Crystal  System  Method  Remark  Result
As substituting for one Si atom at a depth of 3.2 Å in Si-terminated Mo3Si(110)  -  RPBE on rescaled rev-vdW-DF2 geometries  the same calculation in rev-vdW-DF2 missed its lab check on pure metals  reaction energy of As-for-Si substitution by AsH3 gas, with 3/2 H2(g) and solid Si as by-products 0.80 eV
single N-for-Mo substitution 4.6 Å deep in the Mo/Si-terminated (110) slab of tetragonal MoSi2  optimized geometry has N off its nominal site  BEEF-vdW on rescaled rev-vdW-DF2 geometries  the same calculation in rev-vdW-DF2 missed its lab check on pure metals  reaction energy of N-for-Mo substitution by NH3 gas, with 3/2 H2(g) and solid Mo as by-products 5.30 eV
O substituting for one Si atom at a depth of 0.4 Å in Si-terminated ZrSi2(021)  axes c < a < b, O relaxes off the site  rev-vdW-DF2  this method missed its lab check on pure metals  ΔE for host + H2O(g) → host with O replacing one Si + H2(g) + Si(s) -0.85 eV; E_segr from a like site at 5.3 Å depth to this site (negative if exothermic) -2.74 eV
single Zn-for-Ni substitution 0.7 Å under the terminating Si plane of NiSi2(111)  optimized geometry has Zn off its nominal site  rev-vdW-DF2  this method missed its lab check on pure metals  E_sub (Zn from Zn(s), Ni to FM Ni(s)) 1.88 eV; E_segr from a like site at 3.8 Å depth to this site (negative if exothermic) -1.07 eV
N in place of one Al atom 1.1 Å below the Al-terminated Al3Ta(110) surface  N relaxes off the site  BEEF-vdW on rescaled rev-vdW-DF2 geometries  the same calculation in rev-vdW-DF2 missed its lab check on pure metals; metastable, as a structure with a displaced host atom lies lower  reaction energy of N-for-Al substitution by NH3 gas, with 3/2 H2(g) and solid Al as by-products 2.52 eV; E_segr from a like site at 4.0 Å depth to this site (negative if exothermic) 0.45 eV
single Al_Ru defect on a site 0.8 Å under the stepped (10-15) surface of Ru  -  rev-vdW-DF2  this method missed its lab check on pure metals  E_f(Al_Ru) with respect to solid Al and Ru -1.63 eV; E_segr from a like site at 3.9 Å depth to this site (negative if exothermic) -0.92 eV
TiSi2(111) (Strukturbericht C54, Si termination) with Ru on one top-plane Si site  shortest axis a, longest axis c  rev-vdW-DF2  this method missed its lab check on pure metals; the clean surface is partly reconstructed  E_f(Ru_Si) with respect to solid Ru and Si 1.06 eV; E_segr from a like site at 4.4 Å depth to this site (negative if exothermic) -0.04 eV
Ni/Si-terminated NiSi(111) with one Ni atom 0.3 Å below the surface replaced by Sb  c > a > b cell setting, Sb does not stay on the site when relaxed  r²SCAN+rVV10 on rescaled rev-vdW-DF2 geometries  the same calculation in rev-vdW-DF2 missed its lab check on pure metals  incorporation energy of Sb in place of Ni (Sb supplied by gaseous SbH3 minus 3/2 H2, removed atom added to the ferromagnetic Ni crystal) -0.90 eV
Zn in place of one Mo atom in the top plane of the Mo(110) surface  -  BEEF-vdW on rescaled rev-vdW-DF2 geometries  the same calculation in rev-vdW-DF2 missed its lab check on pure metals  E_f(Zn_Mo) with respect to solid Zn and Mo -0.57 eV; E_segr from a like site at 4.4 Å depth to this site (negative if exothermic) -1.10 eV
substitutional Si on the Co site 3.8 Å beneath the Co/Si-terminated (110) surface of CoSi2  -  RPBE on rescaled rev-vdW-DF2 geometries  the same calculation in rev-vdW-DF2 missed its lab check on pure metals  E_sub (Si from Si(s), Co to FM Co(s)) 1.86 eV
single Al-for-Ir substitution 0.6 Å under the terminating Si plane of IrSi(011)  c > a > b cell setting, Al does not stay on the site when relaxed  RPBE on rescaled rev-vdW-DF2 geometries  the same calculation in rev-vdW-DF2 missed its lab check on pure metals  E_f(Al_Ir) with respect to solid Al and Ir 0.60 eV
Pt in place of one Al atom 4.7 Å below the Al-terminated θ-CuAl2(001) surface  -  r²SCAN+rVV10 on rescaled rev-vdW-DF2 geometries  the same calculation in rev-vdW-DF2 missed its lab check on pure metals  E_f(Pt_Al) with respect to solid Pt and Al -1.09 eV
single F_Rh defect on a site 4.5 Å under the stepped (211) surface of Rh  -  RPBE on rescaled rev-vdW-DF2 geometries  the same calculation in rev-vdW-DF2 missed its lab check on pure metals  energy to replace one rhodium atom with fluorine, referred to gaseous HF less half a molecule of H2 and to solid rhodium 3.87 eV
single N-for-Nb substitution 1.2 Å under the terminating Si plane of NbSi2(10-12)  optimized geometry has N off its nominal site  r²SCAN+rVV10 on rescaled rev-vdW-DF2 geometries  the same calculation in rev-vdW-DF2 missed its lab check on pure metals  reaction energy of N-for-Nb substitution by NH3 gas, with 3/2 H2(g) and solid Nb as by-products 3.63 eV; E_segr from a like site at 4.1 Å depth to this site (negative if exothermic) -1.76 eV
As in place of one Ti atom 1.3 Å below the Al-terminated γ-TiAl(110) surface  indices of the four-atom cell  r²SCAN+rVV10 on rescaled rev-vdW-DF2 geometries  the same calculation in rev-vdW-DF2 missed its lab check on pure metals; the slab may have a lower magnetic state  reaction energy of As-for-Ti substitution by AsH3 gas, with 3/2 H2(g) and solid Ti as by-products -0.93 eV; E_segr from a like site at 4.2 Å depth to this site (negative if exothermic) -0.42 eV
substitutional Sb on the Ni site 3.8 Å below the Ni-terminated δ-Ni2Si(100) surface  axis convention b < a < c  BEEF-vdW on rescaled rev-vdW-DF2 geometries  the same calculation in rev-vdW-DF2 missed its lab check on pure metals; the clean slab may be magnetic; a host atom moved far off its site; metastable, as a structure with a displaced host atom lies lower  incorporation energy of Sb in place of Ni (Sb supplied by gaseous SbH3 minus 3/2 H2, removed atom added to the ferromagnetic Ni crystal) 1.79 eV
Ta-site Ti in amorphous Ta2N  mean across local environments, one per site  PBEsol on r²SCAN geometries  not checked against measurements; a learned potential made the glass  energy of substitution with Ti and Ta chemical potentials taken from the bulk elements -0.94 eV
O substituting for one Si atom at a depth of 2.5 Å in Si-terminated tetragonal WSi2(112)  -  r²SCAN+rVV10 on rescaled rev-vdW-DF2 geometries  the same calculation in rev-vdW-DF2 missed its lab check on pure metals; metastable, as a structure with a displaced host atom lies over 1 eV lower  ΔE for host + H2O(g) → host with O replacing one Si + H2(g) + Si(s) 3.34 eV; E_segr from a like site at 4.4 Å depth to this site (negative if exothermic) -0.21 eV
W-site In in amorphous W2N  mean across local environments, one per site  r²SCAN  not checked against measurements; a learned potential made the glass  energy of substitution with In and W chemical potentials taken from the bulk elements 0.99 eV
W_Si defect 2.6 Å beneath the Si-terminated MnP-type RhSi(011) surface  axis convention b < a < c  BEEF-vdW on rescaled rev-vdW-DF2 geometries  the same calculation in rev-vdW-DF2 missed its lab check on pure metals; a whole plane shifted sideways, so it may depend on the slab's size  E_f(W_Si) with respect to solid W and Si 2.86 eV
Si/Ti-terminated TiSi(210) with one Si atom 0.7 Å below the surface replaced by B  axes b < c < a  r²SCAN+rVV10 on rescaled rev-vdW-DF2 geometries  the same calculation in rev-vdW-DF2 missed its lab check on pure metals  reaction energy of B-for-Si substitution by BH3 gas, with 3/2 H2(g) and solid Si as by-products 0.06 eV; E_segr from a like site at 5.0 Å depth to this site (negative if exothermic) 0.57 eV
W-site Mo in amorphous Ru46W28N26  mean across local environments, one per site  r²SCAN  not checked against measurements; a learned potential made the glass; only 2 sites gave a value  energy of substitution with Mo and W chemical potentials taken from the bulk elements -0.11 eV
Al substituting for one Si atom at a depth of 3.1 Å in Si-terminated PtSi(011)  axis convention b < a < c  rev-vdW-DF2  this method missed its lab check on pure metals  E_f(Al_Si) with respect to solid Al and Si -0.90 eV; E_segr from a like site at 5.1 Å depth to this site (negative if exothermic) -0.05 eV
Ru/Si-terminated CsCl-type RuSi(110) with one Ru atom replaced by O at a depth of 0.2 Å  optimized geometry has O off its nominal site  rev-vdW-DF2  this method missed its lab check on pure metals  ΔE for host + H2O(g) → host with O replacing one Ru + H2(g) + Ru(s) 0.84 eV; E_segr from a like site at 4.2 Å depth to this site (negative if exothermic) -2.64 eV
single Zn-for-Ta substitution 3.3 Å under the terminating Si plane of TaSi2(10-12)  -  r²SCAN+rVV10 on rescaled rev-vdW-DF2 geometries  the same calculation in rev-vdW-DF2 missed its lab check on pure metals  E_f(Zn_Ta) with respect to solid Zn and Ta 3.39 eV; E_segr from a like site at 4.2 Å depth to this site (negative if exothermic) -0.57 eV
As in place of one N atom 2.1 Å below the TiN(100) surface  -  r²SCAN+rVV10 on rescaled rev-vdW-DF2 geometries  the same calculation in rev-vdW-DF2 missed its lab check on pure metals  substitution energy (As taken from gaseous AsH3 minus 3/2 H2, N returned to gaseous NH3 minus 3/2 H2) 4.84 eV
substitutional Br at the Ni site 4.2 Å below the Al/Ni-terminated NiAl(110) surface  -  BEEF-vdW on rescaled rev-vdW-DF2 geometries  the same calculation in rev-vdW-DF2 missed its lab check on pure metals  E_sub (Br from HBr(g) − ½ H2(g), Ni to FM bulk Ni) 5.11 eV
Hf-site Mo in amorphous Hf41Si11N48  mean across local environments, one per site  RPBE on r²SCAN geometries  not checked against measurements; a learned potential made the glass  energy of substitution with Mo and Hf chemical potentials taken from the bulk elements 2.65 eV
substitutional Ti at the Co site 2.1 Å below the Al/Co-terminated CoAl(110) surface  -  rev-vdW-DF2  this method missed its lab check on pure metals  E_sub (Ti from Ti(s), Co to FM Co(s)) 0.41 eV; E_segr from a like site at 4.1 Å depth to this site (negative if exothermic) -1.24 eV
substitutional N at the Sc site 2.6 Å below the Al/Sc-terminated Al3Sc(111) surface  optimized geometry has N off its nominal site  BEEF-vdW on rescaled rev-vdW-DF2 geometries  the same calculation in rev-vdW-DF2 missed its lab check on pure metals  reaction energy of N-for-Sc substitution by NH3 gas, with 3/2 H2(g) and solid Sc as by-products 2.33 eV; E_segr from a like site at 4.9 Å depth to this site (negative if exothermic) -0.23 eV
Zn in place of one Pd atom 2.3 Å below the Pd(111) surface  -  RPBE on rescaled rev-vdW-DF2 geometries  the same calculation in rev-vdW-DF2 missed its lab check on pure metals  E_f(Zn_Pd) with respect to solid Zn and Pd -1.56 eV; E_segr from a like site at 4.5 Å depth to this site (negative if exothermic) -0.09 eV
substitutional Ti at the Rh site 4.3 Å below the Al/Rh-terminated RhAl(110) surface  -  BEEF-vdW on rescaled rev-vdW-DF2 geometries  the same calculation in rev-vdW-DF2 missed its lab check on pure metals  E_f(Ti_Rh) with respect to solid Ti and Rh 2.37 eV